compound	symmetry	case	theory	remark	largest shift of a host atom [Å]
TlFr4F5	I4, no. 79	neutral point defect V_F (5-fold site), 40-atom supercell	HSE06 hybrid DFT	-	0.242
InTaO4	Pnc2	neutral O interstitial, 24-atom cell	r2SCAN meta-GGA	-	0.594
InGa2Al3P6	P-4m2	neutral Ga interstitial, 24-atom cell	r2SCAN meta-GGA	-	1.527
Al3Ag2Ni	P-6m2, no. 187	neutral point defect Al_i, 24-atom supercell	r2SCAN meta-GGA	-	1.671
Al3Mo2V2	R-3m, no. 166	neutral point defect Mo_Al (14-fold site), 28-atom supercell	r2SCAN meta-GGA	-	0.052
KNa2SbCl6	R3	neutral Cl interstitial, 30-atom cell	DFT (PBEsol)	-	1.484
Mo2STe3	P-6m2, no. 187	neutral point defect S_i, 48-atom supercell	r2SCAN+rVV10	doubtful: the cells may differ in a second way, such as a distortion that only some of them made, so their differences needn't come from the stated change	1.606
Co3Rh3W2	P-6m2, no. 187	neutral point defect H_i, 24-atom supercell	DFT (PBEsol)	-	0.049
TaW2B4	Immm	neutral H interstitial, 35-atom cell	r2SCAN meta-GGA	-	0.073
GaMnMoC	P63mc, no. 186	neutral point defect Mo_Ga, 32-atom supercell	r2SCAN meta-GGA	-	0.055
CoRhSrO6	P312, no. 149	neutral point defect Co_i, 27-atom supercell	r2SCAN meta-GGA	-	0.270
CoLi2GeS4	Pc, no. 7	neutral point defect S_i, 32-atom supercell	r2SCAN meta-GGA	-	0.928